Compound & Space group & System & Functional & Result \\
\hline
Be$_2$Ge$_2$P$_3$As & C2 & - & DFT-r2SCAN & incompressibility 88 GPa \\
Sc$_2$CrAuC & Cmmm & all spins aligned parallel & WC & electronic density of states near the Fermi level (within about 0.4 eV) 0.675 states/eV per atom; spin polarization ratio near the Fermi energy -10.49 %; largest local spin magnetic moment μ$_{spin}$ 1.520 μ_B \\
AuCoCl$_3$ & Cmc2$_1$ & - & rev-vdW-DF2 & net magnetization 0.60 μ_B/atom \\
GeF4 & C2/c & - & HSE06+D3 & computed lowest direct bandgap 8.343 eV \\
C$_{10}$H$_{16}$N$_2$O$_2$ & P-1 & P = 0.5 GPa & HISS & computed lowest direct bandgap 4.556 eV \\
WAsBi & I4/mmm & on the lattice of WSbBi & DFT (LDA) & electronic density of states near the Fermi level (within about 0.2 eV) 0.752 states/eV per atom \\
Y$_4$Ag$_3$Hg & P4/mmm & - & DFT-HSE06 & computed bandgap 0.00 eV \\
C$_{14}$H$_{12}$O$_8$S$_4$ & P-1 & - & HSE06+D3(BJ) & computed lowest direct bandgap 1.605 eV; hole conductivity effective mass (directional harmonic mean) 2.123 mₑ \\
AlMo$_3$ & Fm-3m & - & vdW-DF3-opt2 & elastic stiffness c44 101.3 GPa; Hill-averaged Poisson ratio 0.369; polycrystalline longitudinal sound velocity 5.998 km s⁻¹; v$_t$ (polycrystal) 2.733 km s⁻¹; Debye temperature from elastic constants 369.3 K \\
Mn$_3$AlB$_4$ & Pmmm & biaxially strained by -1% in the (001) plane & PBEsol+DMFT & highest long-lived on-site d-electron moment in the paramagnetic (PM) phase 1.319 μ_B; largest instantaneous d-shell magnetic moment 2.182 μ_B \\
C$_5$H$_{10}$CdN$_4$O$_4$S$_2$ & P2$_1$2$_1$2$_1$ & P = 2 GPa & r2SCAN+D3(BJ) & computed lowest direct bandgap 4.362 eV \\
ordered GaTe$_{0.5}$S$_{0.5}$ & P4/mmm & - & optB88-vdW & electronic density of states near the Fermi level (within about 0.2 eV) 0.367 states/eV per atom; average Fermi velocity 8.637 10⁵ m/s \\